B3LYP-D4/C-PCM predicts that the transition state in the aqueous cleavage of the Sn-O bond of Sn(OH)3-OSn(OH)3 (a cluster model of SnO2) by OH⁻ (6 further explicit waters, etchant at 1 mol/L, hydrolysis; at this point: Sn-O breaks) has a distance between the central Sn and the leaving O of 3.180 Å and an imaginary frequency (absolute value) of 90 cm-1.
B3LYP-D4/C-PCM predicts that the third intermediate in the aqueous cleavage of the Sn-O bond of Sn(OH)3-OGa(OH)2(H2O) (a cluster model of an oxide of In, Ga, Zn or Sn, such as IGZO or ITO) by H2O2 (keeping its O-O bond) (3 further explicit waters, etchant at 1 mol/L, a path on which the metal first binds the new group; at this point: with the bond whole and a new group other than water on the metal) has a distance between the central Sn and the leaving O of 2.715 Å.
B3LYP-D4/C-PCM gives the intermediate in the aqueous cleavage of the Sn-O bond of Sn(OH)3-OZn(OH)(H2O)2 (a cluster model of an oxide of In, Ga, Zn or Sn, such as IGZO or ITO) by F⁻ (3 further explicit waters, etchant at 1 mol/L, a path on which the metal first binds the new group; at this point: with the bond whole and a new group other than water on the metal) a distance between the central Sn and the leaving O of 2.129 Å, a length of the new Sn-F bond of 2.048 Å and a ∠(new bond, bond to LG) of 87 deg.
B3LYP-D4/C-PCM gives the second transition state in the aqueous cleavage of the Sn-O bond of Sn(CH3)(OH)2-OSn(OH)2CH3 (a cluster model of a tin-oxo resist) by HF with H3O⁺ (3 further explicit waters, etchant at 1 mol/L, its parts already together, a path on which the metal first binds the new group; at this point: Sn-O breaks) a distance between the central Sn and the leaving O of 2.876 Å and an imaginary frequency (absolute value) of 67 cm-1.
B3LYP-D4/C-PCM gives the second transition state in the aqueous cleavage of the Sn-O bond of Sn(OH)3-OSn(OH)2CH3 (a cluster model of a tin-oxo resist) by HF with H3O⁺ (3 further explicit waters, etchant at 1 mol/L, its parts already together, a path on which the metal first binds the new group; at this point: 2 H transfers) a distance between the central Sn and the leaving O of 2.064 Å and an imaginary frequency (absolute value) of 287 cm-1.
B3LYP-D4/C-PCM predicts that aqueous Sn(CH3)(OH)2-OSn(OH)2CH3 (before any attack on the bond shown by the dash) has a distance between the central Sn and the leaving O of 2.002 Å.
ωB97X-D3(BJ) gives gaseous Sn(acac)⁺ (singlet, cation of: (acetylacetonato)tin) a distance between the central Sn atom and a coordinating O atom of 2.037 Å and an O–Sn–O valence angle of 86 deg.
B3LYP-D4/C-PCM gives the second transition state in the aqueous cleavage of the Sn-O bond of Sn(OH)3-OSi(OH)3 (a cluster model of a silicate of Sn) by H3PO4 (3 further explicit waters, etchant at 1 mol/L, a path on which the metal first binds the new group; at this point: 2 H transfers) a distance between the central Sn and the leaving O of 2.168 Å and an imaginary frequency (absolute value) of 626 cm-1.